Computed values

cubic BN (F-43m) with Zn on 3.12% of the B sites (2.7×10²¹ cm⁻³), periodic array of neutral dopants, at the undoped r2SCAN lattice, site symmetry -43m by r2SCAN meta-GGA (remark: not checked against measurements) => mean nearest-neighbor distance of Zn 1.808 Å, displacement of Zn from the lattice site 0.00 Å, magnetic moment per dopant 0.88 μB, mean nearest-neighbor distance of the replaced atom in the undoped host 1.563 Å